Relaxed structures from a DFT study of the gas-phase protolysis Hf(OH)2I2 + H2O → Hf(OH)3I + HI

They can include metastable forms and fragments. Learned potentials proposed many of the starting structures.

A free molecule (2 H, 1 Hf, 2 I and 2 O atoms, singlet), relaxed in ωB97X-D3(BJ):
7
pbc="F F F"
Hf 0.128 0.151 -0.295
I 2.62 -0.204 -1.239
I -1.251 1.804 -1.907
O 0.227 0.917 1.435
H 0.229 1.218 2.342
O -0.751 -1.527 -0.238
H -1.201 -2.358 -0.099

A free molecule (3 H, 1 Hf, 1 I and 3 O atoms, singlet), relaxed in ωB97X-D3(BJ):
8
pbc="F F F"
Hf 0.106 -0.186 -0.155
I 1.204 -2.091 -1.749
O 0.529 1.536 -0.874
H 0.707 2.426 -1.166
O -1.79 -0.437 -0.112
H -2.74 -0.486 -0.053
O 0.835 -0.364 1.605
H 1.148 -0.397 2.505

The reactants' complex (4 H, 1 Hf, 2 I and 3 O atoms, singlet), relaxed in ωB97X-D3(BJ):
10
pbc="F F F"
Hf -0.048 0.236 0.308
I 2.628 -0.336 0.639
I -1.121 1.885 -1.623
O -0.2 1.45 1.756
H -0.157 2.164 2.389
O -1.207 -1.202 0.816
H -1.79 -1.469 1.529
O 0.408 -0.99 -1.644
H 0.141 -0.517 -2.447
H 1.347 -1.22 -1.722
